Simulation summary

Sc3NiGe3 in Pnma by DFT (PBE) -> computed E_CBM − E_VBM over the mesh k-points only (may exceed the true Eg, taken as 0 if below 0.1 eV) 0.00 eV
Ga3AlO6 in Cm, +3% shear strain between [100] and [010] by WC -> hole eff. mass (directional harmonic avg.) 3.384 m_e